InGaZnO4 in the amorphous state, O atom (bonded to 3 In and 1 Ga; 3.72 Å from the defect) at interstitial H (charge -1; as a hydroxyl; nearest metals In at 2.4 Å, Zn at 2.5 Å, Ga at 2.6 Å, Zn at 2.9 Å and In at 3.0 Å); r2SCAN (remark: not checked against measurements; a learned potential made the glass; the structure isn't a minimum in HSE06; it may ionize in a larger cell; metals trap two of the electrons, and in HSE06 such forms are almost never as stable as charge +1; without the cell's charged background, about 0.2 eV higher per unit of positive charge; with the core hole its sign may differ); initial-state ΔBE(O 1s) vs. the O mean in the defect-free film 0.15 eV; initial-state O 1s core-level binding energy shift relative to the same atom in the defect-free structure 0.10 eV